DFT results

According to hybrid DFT (HSE06), the vacancy–H complex (V_O–Hᵢ) in hexagonal La₂O₃ in P3̄m1 (charge -2, spin 3/2, on the O site with 4 La at a mean 2.39 Å, about C3v symmetry, nucleus: La with 1 H at 2.33 Å and 6 O at 2.37 to 2.90 Å, 3.78 Å from the atom with the most spin, mean of 3 alike) (remark: hardly checked against measurements for such a metal; the ground state is unsure; the orbital term is left out, and may be large; the isotropic part lacks core polarization) has an isotropic ¹³⁹La hyperfine coupling a of 70.2 MHz and an axial ¹³⁹La hyperfine coupling b (A∥ = a + 2b) of 5.75 MHz.